Computed values

Within r2SCAN+rVV10, Na2HfO6H6 in R-3 (orbitals: H Hf Na O) is found to have an E_exf per unit area of 32.2 meV Å⁻², a H s-projected share of the highest occupied states of the isolated monolayer of 0.0 %, a Hf s-projected share of the highest occupied states of the isolated monolayer of 0.0 %, a Hf-d weight at the VBM (freestanding layer) of 0.0 %, a Na s-projected share of the highest occupied states of the isolated monolayer of 0.0 % and an O s-projected share of the highest occupied states of the isolated monolayer of 0.0 %.

Within HSE, WPbBa2O6 in C2/m is found to have a computed smallest direct gap of 2.99 eV.

Within r2SCAN+rVV10, NiPd2S6 in P21/c is found to have a cell volume per atom of 18.4 Å³ per atom.

PaLuSr2O6 in P2_1/c was studied in HSE, where its computed bandgap equals 5.20 eV.

Bi3AgTe2S3 in P3m1 was studied in GGA-PBE, where its density ρ equals 6.98 g/cm3, its cohesive energy (E_coh) equals 2.92 eV per atom and its total density of states (TDOS) at EF equals 0.04 per eV per atom.

calcium superoxide in I4/mcm was studied in r²SCAN, where its highest magnetic moment on any atom equals 0.27 Bohr magnetons, its volume magnetization μ0M equals 0.00 T and its energetic preference for ferromagnetism over the lowest-lying alternative ordering equals -11.9 meV per magnetic atom.

Within r²SCAN, Ta4UC2N3 in R-3m (remark: the magnetic order is undecided) is found to have a total magnetic moment per atom of 0.00 μ_B/atom.

ThRaBr6 in C2/c was studied in r2SCAN+rVV10, where its formation enthalpy equals -2.13 eV per atom.

CuRb5O2S in P4/mmm was studied in HSE, where its computed smallest direct gap equals 2.38 eV.

FeCu2O4 in I4_1/amd (transition: Curie) was studied in PBE linear response, where its paramagnetic Curie temperature θp from linear-response theory equals 1235 K and its energy width of the spin-wave dispersion from a linear-response (LR) calculation equals 387 meV.

GaFe2CrGe2 in Cmmm was studied in PBEsol+DMFT at 600 K with a fixed double counting, paramagnetic, where its gap in the paramagnetic DMFT spectral function equals 0.0 eV, its instantaneous local moment from dynamical mean-field theory equals 2.36 Bohr magnetons and its long-time local moment from DMFT equals 1.5 Bohr magnetons.

Within r2SCAN+rVV10, PaNa3Se4 in P2/c is found to have a computed bandgap of 1.72 eV.